Computed values

## HfZrO$_4$ (space group Pc, no. 7), N-on-O substitution next to a N-on-O substitution, polar orthorhombic phase, Hf and Zr in alternate (001) planes, charge -1, spin 1/2, on the O site with 2 Hf and 1 Zr at a mean 2.11 Å and the O site with 2 Hf and 2 Zr at a mean 2.19 Å, about C1 symmetry, nucleus: Hf with 6 O at 2.04 to 2.25 Å and 1 N at 2.17 Å, 2.17 Å from the atom with the most spin
HSE06 hybrid DFT results
remark: this charge is never the stable one; the isotropic part lacks core polarization
¹⁷⁷Hf Fermi contact hyperfine interaction: -18.6 MHz
¹⁷⁷Hf anisotropic hyperfine parameter b (A∥ = a + 2b): -0.65 MHz

## monoclinic HfO2 (space group P21/c), Si on Hf's site next to Y on Hf's site, charge 0, spin 1/2, about C1 symmetry, nucleus: Hf with 7 O at 2.02 to 2.32 Å, 2.12 Å from the atom with the most spin
HSE06 hybrid DFT results
remark: a lower, rearranged state exists; the isotropic part lacks core polarization
¹⁷⁷Hf Fermi contact hyperfine interaction: -9.82 MHz
¹⁷⁷Hf anisotropic hyperfine parameter b (A∥ = a + 2b): 0.69 MHz

## HfSiO$_4$ (space group I4$_1$/amd, no. 141), P-on-Si substitution next to an O vacancy, charge 0, spin 1/2, about Cs symmetry, nucleus: Hf with 7 O at 2.11 to 2.26 Å, with the most spin
PBEsol on HSE06 geometries results
remark: hardly checked against measurements for such a metal; this charge is never the stable one; the orbital term is left out, and may be large; the isotropic part lacks core polarization
¹⁷⁷Hf Fermi contact hyperfine interaction: 90.6 MHz
¹⁷⁷Hf anisotropic hyperfine parameter b (A∥ = a + 2b): 11.1 MHz